Relaxed structures from a DFT study of these cases:
- a Si vacancy with added 2 H near the interface of SiO2 on the polar faces of 4H-SiC
- a Si vacancy near the interface of SiO2 on the polar faces of 4H-SiC

They can include metastable forms and reference structures, such as a clean host or a free molecule. Learned potentials proposed many of the starting structures, and made any amorphous part.

A periodic cell (C91H10O63Si119), relaxed in r2SCAN:
283
Lattice="11.0972 0 0 -0.4268 11.089 0 -0.8096 0.6209 25.9901" pbc="T T T"
C 4.059 4.63 0.495
C 4.929 1.629 0.634
C 3.172 7.619 0.624
C 10.848 0.105 0.749
C 7.958 1.035 0.722
C 1.883 2.375 0.744
C 0.969 5.295 0.715
C 6.157 6.857 0.691
C 8.274 9.02 0.689
C 2.315 10.553 0.743
C 10.01 3.045 0.771
C 7.03 3.883 0.765
C 9.18 6.059 0.803
C 0.181 8.281 0.79
C 5.301 9.809 0.769
Si 3.622 2.892 1.22
Si 2.751 5.847 1.159
Si 6.592 2.168 1.335
Si 5.736 5.123 1.283
Si 7.852 7.314 1.341
Si 4.877 8.079 1.324
Si 1.893 8.811 1.331
Si 7.031 10.314 1.256
Si 4.03 11.036 1.347
Si 1.456 0.654 1.364
Si 0.602 3.572 1.369
Si 8.734 4.31 1.378
Si -0.228 6.578 1.422
Si 9.98 9.492 1.363
Si 9.63 1.358 1.48
C 3.614 2.89 3.149
C 2.745 5.834 3.114
C 1.462 0.66 3.245
C 6.589 2.142 3.222
C 0.613 3.6 3.248
C 5.724 5.103 3.183
C 7.871 7.31 3.223
C 4.874 8.064 3.207
C 1.899 8.797 3.219
C 9.995 9.512 3.245
C 7.029 10.303 3.178
C 4.029 11.028 3.227
C 9.596 1.379 3.316
C 8.73 4.347 3.251
C -0.227 6.563 3.276
Si 6.165 0.42 3.847
Si 3.178 1.17 3.842
Si 5.303 3.378 3.829
Si 2.334 4.116 3.808
Si 7.433 5.585 3.844
Si 4.443 6.332 3.811
Si 1.491 7.063 3.839
Si 6.587 8.562 3.825
Si 0.204 1.887 3.907
Si 8.293 2.623 3.877
Si 10.44 4.835 3.88
Si 9.577 7.795 3.877
Si 3.6 9.298 3.852
Si 0.612 10.018 3.867
Si 8.721 10.742 3.885
C 6.161 0.407 5.741
C 3.174 1.164 5.745
C 5.304 3.371 5.731
C 2.334 4.115 5.721
C 7.435 5.585 5.736
C 4.446 6.332 5.715
C 1.485 7.064 5.736
C 6.583 8.555 5.725
C 3.598 9.294 5.747
C 0.192 1.888 5.782
C 8.289 2.621 5.759
C 10.435 4.84 5.76
C 9.578 7.797 5.761
C 0.611 10.021 5.762
C 8.716 10.745 5.766
Si 1.471 0.659 6.394
Si 9.571 1.385 6.376
Si 6.577 2.128 6.366
Si 3.603 2.884 6.375
Si 0.632 3.619 6.372
Si 8.721 4.35 6.365
Si 5.721 5.101 6.351
Si 2.754 5.833 6.369
Si -0.224 6.568 6.365
Si 7.858 7.316 6.355
Si 4.876 8.057 6.358
Si 1.897 8.79 6.377
Si 10.001 9.521 6.391
Si 7.008 10.267 6.383
Si 4.026 11.018 6.375
C 9.568 1.379 8.249
C 6.57 2.119 8.249
C 8.723 4.345 8.243
C 5.717 5.103 8.235
C -0.221 6.571 8.243
C 7.854 7.32 8.232
C 1.465 0.661 8.285
C 3.602 2.878 8.276
C 0.634 3.618 8.252
C 2.748 5.83 8.267
C 4.874 8.055 8.252
C 1.891 8.791 8.267
C 9.998 9.524 8.278
C 7.004 10.27 8.275
C 4.019 11.016 8.27
Si 10.031 3.092 8.848
Si 6.984 3.849 8.832
Si 9.155 6.1 8.827
Si 7.863 0.909 8.902
Si 4.87 1.645 8.929
Si 1.899 2.391 8.92
Si 4.024 4.601 8.91
Si 1.044 5.336 8.908
Si 6.155 6.823 8.882
Si 3.171 7.557 8.897
Si 0.184 8.291 8.9
Si 8.283 9.033 8.903
Si 5.292 9.781 8.899
Si 2.318 10.515 8.908
Si -0.677 11.253 8.907
C 10.045 3.073 10.71
C 6.975 3.841 10.684
C 9.155 6.1 10.677
C 7.863 0.919 10.811
C 1.896 2.397 10.828
C 4.028 4.603 10.819
C 1.045 5.33 10.822
C 6.154 6.825 10.779
C 3.164 7.56 10.793
C 0.174 8.284 10.794
C 8.274 9.028 10.804
C 5.281 9.787 10.792
C 2.309 10.517 10.798
C -0.685 11.255 10.803
C 4.865 1.646 10.859
Si 8.727 4.333 11.105
Si 1.454 0.664 11.412
Si 6.59 2.156 11.447
Si 5.761 5.089 11.385
Si -0.265 6.545 11.408
Si 7.871 7.276 11.401
Si 4.884 8.07 11.431
Si 1.879 8.793 11.419
Si 9.989 9.526 11.411
Si 6.981 10.258 11.424
Si 9.57 1.403 11.46
Si 3.588 2.896 11.496
Si 0.595 3.607 11.46
Si 2.76 5.842 11.455
Si 4.002 10.997 11.471
C 8.75 4.284 12.829
C 1.45 0.666 13.272
C 5.82 5.076 13.267
C -0.276 6.508 13.313
C 7.961 7.159 13.286
C 4.744 8.06 13.283
C 1.846 8.798 13.297
C 9.985 9.526 13.288
C 6.979 10.442 13.257
C 9.562 1.406 13.449
C 6.597 2.182 13.377
C 0.563 3.606 13.42
C 2.796 5.863 13.366
C 3.98 10.997 13.397
C 3.567 2.92 13.464
H 7.18 7.804 13.693
Si 7.651 5.374 13.801
Si 8.348 2.836 13.891
Si 10.197 4.762 13.86
Si 4.598 6.329 13.92
Si 1.426 7.067 13.906
Si 9.597 7.778 13.881
Si 0.587 10.038 13.9
Si 6.111 0.434 13.977
Si 3.131 1.151 13.965
Si 0.204 1.855 14.003
Si 5.329 3.417 13.959
Si 2.245 4.196 14.048
Si 3.54 9.242 14.029
Si 8.681 10.711 13.96
C 8.719 4.356 15.156
H 1.271 7.146 15.354
O 9.561 7.904 15.514
O 0.644 10.209 15.549
O 6.032 0.479 15.592
O 2.936 1.026 15.599
O 5.502 3.635 15.592
O 4.87 6.209 15.554
O 8.648 10.434 15.585
O 0.41 1.652 15.667
O 2.002 4.498 15.667
O 3.337 8.97 15.65
O 7.033 8.471 16.091
Si 1.515 0.541 16.236
H 8.697 4.399 16.242
H 6.757 7.584 16.341
Si 8.579 8.959 16.268
Si 5.203 4.928 16.514
Si 6.22 0.818 17.145
H 10.394 1.78 17.087
Si 2.417 5.161 17.098
O 2.5 6.776 17.094
Si 3.124 8.279 17.116
O 7.441 1.863 17.312
O 3.899 4.594 17.403
O 6.297 5.316 17.64
O 4.877 1.52 17.74
O 4.601 8.236 17.775
O 9.045 9 17.804
O 1.217 11.503 17.837
O 10.006 1.554 17.945
O 6.107 10.507 17.898
O 2.126 9.118 18.078
O 1.519 4.62 18.33
Si 8.607 2.191 18.387
O 8.742 3.811 18.539
Si 5.644 9.133 18.62
O 8.993 6.515 18.725
Si 8.5 8.042 18.988
O 6.883 8.164 19.002
Si 1.503 10.333 18.954
Si 4.562 2.256 19.152
Si 5.896 5.083 19.243
O 2.998 2.633 19.294
O 5.49 3.533 19.416
Si 8.719 5.114 19.503
Si 1.888 3.74 19.656
H 4.85 5.997 19.691
O 0.108 10.022 19.698
O 8.166 1.478 19.776
O 4.909 9.58 19.978
O 7.234 5.282 20.131
O 0.527 3.04 20.19
O 2.548 10.691 20.159
O 4.997 1.195 20.284
O 9.095 8.584 20.374
O 9.8 4.904 20.676
Si 4.1 10.789 20.659
O 2.441 4.69 20.878
Si -0.965 9.721 20.868
Si 8.681 1.192 21.277
Si -0.509 3.632 21.302
O 9.277 11.02 21.316
O 9.531 2.502 21.728
O 1.05 6.729 21.758
O -0.194 9.075 22.139
O 7.367 0.952 22.214
Si 1.657 5.279 22.177
O 4.541 10.689 22.215
O 0.424 4.24 22.502
Si 0.198 7.656 22.778
Si 5.639 11.539 23.067
O 9.963 6.812 23.202
O 2.542 5.54 23.505
O 5.232 1.584 23.83
O 8.834 4.459 24.086
O 1.142 7.897 24.076
O 4.087 3.699 24.209
O 9.765 2.03 24.306
O 5.089 5.983 24.307
O 3.938 8.175 24.264
O 6.676 8.246 24.268
O 2.384 10.104 24.322
O 8.712 10.37 24.322
O 6.167 10.657 24.3
O 0 11.239 24.321
O 2.627 1.571 24.351
Si 9.588 5.878 24.461
Si 3.68 5.179 24.602
Si 4.073 2.204 24.74
Si 5.325 7.508 24.814
Si 2.446 8.553 24.769
Si 7.318 9.668 24.826
Si 1.5 11.311 24.891
Si 9.632 11.623 24.876
Si 8.798 3.121 25.033
O 7.446 2.138 25.314
O -0.098 5.656 25.276
O 8.542 6.759 25.344
H 0.991 3.007 25.639
H 6.253 4.492 25.661
H -0.649 8.855 25.684
H 4.459 10.438 25.666

A periodic cell (C91H10O63Si119), relaxed in r2SCAN:
283
Lattice="11.0972 0 0 -0.4268 11.089 0 -0.8096 0.6209 25.9901" pbc="T T T"
C 4.06 4.63 0.495
C 4.93 1.628 0.634
C 3.173 7.619 0.623
C 10.849 0.104 0.749
C 7.959 1.035 0.722
C 1.884 2.375 0.744
C 0.97 5.294 0.715
C 6.158 6.856 0.691
C 8.275 9.02 0.689
C 2.316 10.552 0.743
C 10.011 3.045 0.771
C 7.031 3.882 0.765
C 9.181 6.059 0.803
C 0.181 8.281 0.79
C 5.302 9.809 0.769
Si 3.623 2.891 1.22
Si 2.752 5.846 1.16
Si 6.594 2.167 1.335
Si 5.737 5.123 1.283
Si 7.852 7.314 1.341
Si 4.878 8.078 1.324
Si 1.894 8.811 1.331
Si 7.032 10.314 1.257
Si 4.031 11.035 1.347
Si 1.457 0.653 1.364
Si 0.603 3.571 1.369
Si 8.735 4.309 1.378
Si -0.228 6.577 1.422
Si 9.981 9.492 1.363
Si 9.631 1.357 1.48
C 3.615 2.889 3.149
C 2.746 5.834 3.114
C 1.464 0.659 3.245
C 6.59 2.142 3.222
C 0.614 3.6 3.248
C 5.725 5.102 3.183
C 7.872 7.31 3.223
C 4.875 8.063 3.206
C 1.9 8.797 3.22
C 9.996 9.512 3.245
C 7.03 10.303 3.178
C 4.03 11.027 3.227
C 9.598 1.379 3.316
C 8.731 4.347 3.251
C -0.226 6.562 3.276
Si 6.166 0.419 3.848
Si 3.179 1.169 3.843
Si 5.305 3.377 3.829
Si 2.336 4.116 3.808
Si 7.434 5.585 3.843
Si 4.444 6.332 3.811
Si 1.492 7.063 3.839
Si 6.588 8.562 3.825
Si 0.206 1.886 3.907
Si 8.294 2.623 3.877
Si 10.441 4.834 3.88
Si 9.578 7.795 3.877
Si 3.602 9.298 3.852
Si 0.613 10.018 3.867
Si 8.722 10.741 3.885
C 6.163 0.406 5.741
C 3.176 1.163 5.747
C 5.305 3.37 5.731
C 2.336 4.114 5.72
C 7.436 5.585 5.735
C 4.447 6.332 5.716
C 1.486 7.063 5.736
C 6.584 8.555 5.725
C 3.599 9.294 5.747
C 0.194 1.887 5.782
C 8.29 2.621 5.758
C 10.437 4.839 5.759
C 9.579 7.797 5.76
C 0.613 10.02 5.762
C 8.717 10.744 5.766
Si 1.473 0.658 6.394
Si 9.573 1.384 6.376
Si 6.578 2.128 6.366
Si 3.605 2.882 6.375
Si 0.633 3.618 6.372
Si 8.722 4.35 6.364
Si 5.722 5.1 6.35
Si 2.755 5.832 6.369
Si -0.223 6.568 6.364
Si 7.859 7.316 6.354
Si 4.877 8.056 6.359
Si 1.898 8.789 6.377
Si 10.002 9.521 6.391
Si 7.009 10.267 6.384
Si 4.028 11.017 6.378
C 9.571 1.38 8.248
C 6.571 2.118 8.249
C 8.724 4.345 8.242
C 5.718 5.101 8.234
C -0.221 6.571 8.241
C 7.855 7.321 8.231
C 1.468 0.66 8.286
C 3.604 2.876 8.276
C 0.636 3.617 8.252
C 2.748 5.828 8.265
C 4.875 8.054 8.254
C 1.892 8.79 8.267
C 10 9.524 8.277
C 7.006 10.27 8.276
C 4.023 11.013 8.274
Si 10.032 3.093 8.847
Si 6.985 3.849 8.831
Si 9.155 6.101 8.825
Si 7.866 0.911 8.902
Si 4.873 1.643 8.931
Si 1.901 2.39 8.92
Si 4.024 4.599 8.909
Si 1.044 5.335 8.906
Si 6.156 6.821 8.879
Si 3.17 7.554 8.896
Si 0.185 8.291 8.899
Si 8.285 9.034 8.901
Si 5.297 9.777 8.906
Si 2.321 10.513 8.91
Si -0.675 11.254 8.907
C 10.045 3.077 10.709
C 6.976 3.84 10.683
C 9.153 6.103 10.675
C 7.869 0.92 10.809
C 1.897 2.396 10.828
C 4.027 4.6 10.819
C 1.041 5.33 10.82
C 6.154 6.821 10.776
C 3.161 7.555 10.791
C 0.175 8.284 10.793
C 8.278 9.029 10.802
C 5.291 9.779 10.806
C 2.314 10.514 10.801
C -0.681 11.257 10.803
C 4.869 1.642 10.862
Si 8.726 4.337 11.104
Si 1.459 0.662 11.413
Si 6.595 2.156 11.448
Si 5.761 5.085 11.384
Si -0.268 6.547 11.406
Si 7.869 7.279 11.395
Si 4.876 8.054 11.422
Si 1.879 8.789 11.419
Si 9.993 9.527 11.409
Si 6.998 10.267 11.421
Si 9.575 1.408 11.458
Si 3.59 2.892 11.498
Si 0.595 3.608 11.458
Si 2.754 5.835 11.452
Si 4.01 10.99 11.477
C 8.745 4.295 12.829
C 1.459 0.665 13.273
C 5.813 5.07 13.266
C -0.288 6.515 13.312
C 7.945 7.175 13.282
C 4.694 8.008 13.279
C 1.844 8.793 13.299
C 9.991 9.534 13.286
C 7.028 10.483 13.258
C 9.579 1.425 13.448
C 6.602 2.183 13.38
C 0.561 3.61 13.418
C 2.778 5.846 13.364
C 3.997 10.983 13.404
C 3.57 2.913 13.466
H 7.161 7.822 13.689
Si 7.641 5.383 13.8
Si 8.352 2.846 13.89
Si 10.192 4.769 13.86
Si 4.567 6.293 13.921
Si 1.416 7.061 13.906
Si 9.586 7.79 13.877
Si 0.59 10.036 13.898
Si 6.127 0.445 13.983
Si 3.142 1.142 13.968
Si 0.216 1.862 14.002
Si 5.333 3.411 13.958
Si 2.239 4.187 14.049
Si 3.526 9.232 14.034
Si 8.711 10.743 13.96
C 8.715 4.366 15.156
H 1.266 7.138 15.355
O 9.545 7.913 15.51
O 0.646 10.207 15.548
O 6.041 0.473 15.598
O 2.945 1.017 15.601
O 5.505 3.627 15.592
O 4.857 6.194 15.554
O 8.671 10.459 15.586
O 0.422 1.656 15.667
O 2.001 4.49 15.67
O 3.332 8.964 15.656
O 7.019 8.522 16.053
Si 1.52 0.538 16.236
H 8.693 4.407 16.242
H 6.718 7.646 16.313
Si 8.573 8.981 16.258
Si 5.199 4.917 16.517
Si 6.219 0.821 17.15
H 10.399 1.785 17.086
Si 2.415 5.151 17.101
O 2.498 6.767 17.098
Si 3.119 8.271 17.12
O 7.445 1.86 17.315
O 3.896 4.581 17.407
O 6.292 5.307 17.643
O 4.878 1.534 17.735
O 4.599 8.232 17.773
O 9.028 9.005 17.797
O 1.221 11.499 17.837
O 10.012 1.561 17.944
O 6.092 10.512 17.914
O 2.123 9.111 18.083
O 1.516 4.612 18.332
Si 8.611 2.194 18.388
O 8.742 3.814 18.538
Si 5.635 9.131 18.626
O 8.992 6.519 18.724
Si 8.493 8.045 18.983
O 6.876 8.161 18.994
Si 1.501 10.33 18.955
Si 4.561 2.256 19.154
Si 5.894 5.081 19.247
O 2.996 2.627 19.302
O 5.484 3.533 19.432
Si 8.718 5.117 19.502
Si 1.886 3.735 19.661
H 4.849 5.999 19.692
O 0.102 10.021 19.694
O 8.171 1.48 19.776
O 4.897 9.563 19.987
O 7.234 5.284 20.131
O 0.525 3.036 20.196
O 2.543 10.688 20.163
O 5.001 1.183 20.273
O 9.084 8.593 20.369
O 9.801 4.906 20.674
Si 4.096 10.783 20.66
O 2.438 4.688 20.88
Si -0.97 9.723 20.866
Si 8.681 1.195 21.279
Si -0.512 3.634 21.305
O 9.28 11.025 21.318
O 9.526 2.508 21.732
O 1.05 6.729 21.757
O -0.199 9.073 22.134
O 7.365 0.952 22.212
Si 1.656 5.28 22.178
O 4.538 10.691 22.216
O 0.422 4.243 22.505
Si 0.197 7.656 22.776
Si 5.638 11.54 23.067
O 9.963 6.811 23.201
O 2.541 5.541 23.506
O 5.232 1.585 23.83
O 8.835 4.459 24.086
O 1.141 7.9 24.074
O 4.085 3.699 24.209
O 9.767 2.029 24.307
O 5.089 5.982 24.307
O 3.938 8.174 24.263
O 6.677 8.246 24.267
O 2.386 10.105 24.322
O 8.712 10.37 24.322
O 6.168 10.657 24.3
O 0.001 11.237 24.321
O 2.627 1.571 24.351
Si 9.588 5.878 24.462
Si 3.68 5.179 24.602
Si 4.073 2.204 24.741
Si 5.325 7.508 24.813
Si 2.446 8.553 24.768
Si 7.318 9.668 24.826
Si 1.5 11.31 24.891
Si 9.633 11.622 24.876
Si 8.799 3.12 25.034
O 7.447 2.137 25.314
O -0.097 5.657 25.276
O 8.542 6.759 25.344
H 0.992 3.007 25.639
H 6.253 4.491 25.661
H -0.648 8.855 25.684
H 4.46 10.438 25.667

A periodic cell (C91H10O63Si119, charge -2), relaxed in r2SCAN:
283
Lattice="11.0972 0 0 -0.4268 11.089 0 -0.8096 0.6209 25.9901" pbc="T T T"
C 4.059 4.631 0.5
C 4.932 1.628 0.638
C 3.17 7.622 0.628
C 7.958 1.038 0.729
C 0.969 5.297 0.722
C 6.155 6.859 0.697
C 8.272 9.024 0.694
C 10.848 0.107 0.756
C 1.883 2.377 0.75
C 10.01 3.048 0.777
C 7.029 3.885 0.771
C 9.18 6.063 0.808
C 0.18 8.284 0.795
C 5.301 9.811 0.774
C 2.315 10.555 0.751
Si 3.623 2.892 1.231
Si 2.751 5.848 1.172
Si 6.593 2.17 1.347
Si 5.735 5.125 1.295
Si 4.876 8.081 1.336
Si 1.892 8.814 1.343
Si 7.03 10.317 1.27
Si 1.456 0.656 1.376
Si 0.603 3.574 1.381
Si 8.734 4.313 1.388
Si -0.229 6.58 1.433
Si 7.851 7.317 1.351
Si 9.98 9.495 1.375
Si 4.032 11.037 1.359
Si 9.629 1.361 1.491
C 2.745 5.837 3.119
C 6.589 2.145 3.228
C 3.615 2.892 3.153
C 5.723 5.106 3.188
C 7.871 7.314 3.228
C 4.874 8.067 3.212
C 1.899 8.8 3.225
C 7.029 10.306 3.184
C 4.03 11.03 3.233
C 1.463 0.662 3.251
C 9.597 1.382 3.321
C 0.614 3.603 3.253
C 8.73 4.351 3.255
C -0.227 6.566 3.281
C 9.994 9.515 3.251
Si 5.304 3.381 3.844
Si 2.335 4.119 3.822
Si 4.443 6.336 3.827
Si 6.587 8.566 3.842
Si 6.166 0.423 3.864
Si 3.179 1.172 3.858
Si 0.205 1.889 3.92
Si 8.293 2.627 3.891
Si 10.44 4.838 3.893
Si 7.433 5.589 3.858
Si 1.491 7.066 3.853
Si 9.576 7.799 3.892
Si 3.601 9.301 3.869
Si 0.612 10.021 3.883
Si 8.72 10.745 3.9
C 6.163 0.41 5.748
C 5.305 3.376 5.736
C 2.336 4.118 5.724
C 7.435 5.59 5.74
C 4.446 6.338 5.722
C 1.485 7.067 5.74
C 6.583 8.559 5.732
C 3.176 1.166 5.752
C 0.194 1.891 5.785
C 8.29 2.625 5.762
C 10.436 4.843 5.763
C 9.577 7.801 5.766
C 3.599 9.298 5.755
C 0.611 10.024 5.768
C 8.716 10.748 5.772
Si 1.473 0.662 6.411
Si 9.572 1.388 6.393
Si 6.578 2.132 6.384
Si 3.606 2.886 6.393
Si 0.632 3.622 6.387
Si 8.72 4.354 6.381
Si 5.723 5.106 6.37
Si 2.754 5.837 6.386
Si -0.225 6.572 6.382
Si 7.857 7.322 6.378
Si 4.878 8.061 6.383
Si 1.897 8.793 6.396
Si 9.999 9.525 6.413
Si 7.009 10.271 6.409
Si 4.03 11.02 6.399
C 9.571 1.385 8.25
C 8.723 4.351 8.243
C 5.718 5.109 8.241
C -0.223 6.576 8.245
C 7.854 7.327 8.24
C 1.468 0.664 8.289
C 6.571 2.123 8.251
C 3.604 2.881 8.28
C 0.636 3.622 8.254
C 2.748 5.834 8.27
C 4.877 8.059 8.265
C 1.893 8.793 8.272
C 9.997 9.529 8.285
C 7.007 10.275 8.286
C 4.024 11.017 8.283
Si 6.985 3.853 8.848
Si 7.867 0.916 8.931
Si 4.876 1.647 8.95
Si 1.9 2.395 8.935
Si 10.03 3.098 8.862
Si 4.026 4.605 8.926
Si 1.041 5.341 8.922
Si 9.15 6.109 8.852
Si 6.161 6.829 8.915
Si 3.172 7.561 8.919
Si 0.182 8.295 8.917
Si 8.28 9.037 8.943
Si 5.303 9.783 8.941
Si 2.321 10.517 8.927
Si -0.678 11.259 8.925
C 10.047 3.081 10.71
C 6.974 3.847 10.686
C 9.144 6.113 10.682
C 7.868 0.923 10.806
C 1.899 2.4 10.832
C 4.028 4.604 10.82
C 1.04 5.333 10.819
C 6.152 6.83 10.796
C 3.162 7.56 10.801
C 0.173 8.287 10.794
C 8.273 9.036 10.82
C 5.295 9.782 10.824
C 2.312 10.518 10.805
C -0.682 11.264 10.805
C 4.872 1.647 10.866
Si 8.727 4.348 11.116
Si 1.454 0.664 11.425
Si 5.765 5.095 11.403
Si -0.28 6.55 11.422
Si 1.872 8.791 11.429
Si 9.981 9.53 11.425
Si 9.565 1.413 11.48
Si 6.607 2.159 11.466
Si 3.595 2.895 11.507
Si 0.593 3.613 11.469
Si 2.752 5.838 11.46
Si 7.858 7.302 11.511
Si 4.87 8.058 11.454
Si 7.005 10.275 11.526
Si 4.016 10.99 11.491
C 8.743 4.285 12.831
C 1.462 0.668 13.28
C 5.811 5.079 13.27
C -0.269 6.52 13.314
C 7.949 7.174 13.327
C 4.783 8.04 13.335
C 1.84 8.796 13.301
C 9.985 9.541 13.277
C 7.009 10.392 13.312
C 6.599 2.198 13.385
C 0.567 3.616 13.419
C 2.784 5.847 13.359
C 4.003 10.983 13.4
C 9.586 1.431 13.453
C 3.575 2.916 13.463
H 5.779 8.418 13.619
Si 7.661 5.441 13.785
Si 6.192 0.412 13.943
Si 8.352 2.853 13.889
Si 10.187 4.783 13.854
Si 4.561 6.307 13.906
Si 1.416 7.059 13.898
Si 9.546 7.784 13.861
Si 0.57 10.031 13.893
Si 8.649 10.733 13.933
Si 3.158 1.14 13.961
Si 0.206 1.865 13.998
Si 5.348 3.421 13.954
Si 2.246 4.191 14.036
Si 3.521 9.224 14.012
C 8.723 4.379 15.15
H 6.963 8.036 15.237
H 1.289 7.13 15.349
O 9.645 7.955 15.502
O 0.663 10.21 15.548
O 6.025 0.507 15.573
O 2.955 1.03 15.602
O 5.495 3.63 15.597
O 4.796 6.184 15.552
O 8.737 10.496 15.585
O 0.424 1.662 15.672
O 2.022 4.48 15.67
O 3.329 8.965 15.652
O 7.121 8.398 16.129
Si 1.528 0.544 16.217
H 8.714 4.43 16.236
Si 8.633 9.002 16.224
Si 5.201 4.932 16.504
Si 6.223 0.81 17.114
H 10.389 1.724 17.058
Si 2.429 5.148 17.09
O 2.479 6.763 17.118
Si 3.114 8.262 17.101
O 7.444 1.854 17.318
O 3.909 4.592 17.43
O 6.299 5.282 17.643
O 4.893 1.514 17.755
O 4.577 8.216 17.786
O 9.035 9.033 17.79
O 1.231 11.505 17.829
O 10.022 1.56 17.942
O 6.104 10.49 17.865
O 2.116 9.103 18.077
O 1.525 4.601 18.329
Si 8.617 2.185 18.37
O 8.752 3.802 18.546
Si 5.652 9.111 18.579
O 9.008 6.514 18.713
Si 8.497 8.044 18.939
Si 1.513 10.332 18.932
O 6.885 8.159 19.009
Si 4.577 2.252 19.157
Si 5.897 5.078 19.231
O 3.008 2.617 19.316
O 5.488 3.532 19.46
Si 8.719 5.118 19.485
Si 1.896 3.728 19.648
H 4.86 5.995 19.696
O 0.122 10.036 19.701
O 8.18 1.477 19.771
O 4.935 9.579 19.956
O 7.239 5.283 20.123
O 2.563 10.68 20.146
O 0.535 3.032 20.196
O 5.007 1.192 20.298
O 9.105 8.575 20.34
Si 4.117 10.775 20.635
O 9.798 4.901 20.671
Si -0.968 9.712 20.842
O 2.439 4.68 20.882
Si 8.687 1.185 21.266
Si -0.512 3.629 21.291
O 9.274 11.007 21.316
O 9.538 2.493 21.732
O 1.055 6.724 21.764
O -0.204 9.067 22.127
O 7.372 0.95 22.212
Si 1.654 5.269 22.175
O 4.551 10.669 22.202
O 0.415 4.239 22.501
Si 0.196 7.656 22.772
Si 5.638 11.531 23.051
O 9.965 6.81 23.206
O 2.536 5.523 23.511
O 5.222 1.571 23.82
O 8.833 4.461 24.093
O 1.141 7.904 24.072
O 4.103 3.699 24.22
O 9.764 2.032 24.316
O 5.082 5.988 24.31
O 3.934 8.178 24.27
O 6.672 8.249 24.276
O 2.382 10.109 24.33
O 8.711 10.373 24.331
O 6.168 10.661 24.296
O 0 11.244 24.329
O 2.626 1.576 24.359
Si 9.589 5.88 24.467
Si 3.679 5.176 24.609
Si 4.079 2.201 24.745
Si 5.32 7.511 24.823
Si 2.441 8.557 24.775
Si 7.314 9.673 24.834
Si 1.499 11.316 24.902
Si 9.632 11.626 24.886
Si 8.796 3.123 25.043
O 7.441 2.144 25.318
O -0.097 5.661 25.281
O 8.542 6.761 25.347
H 0.99 3.009 25.645
H 6.251 4.493 25.667
H -0.649 8.859 25.69
H 4.461 10.442 25.672
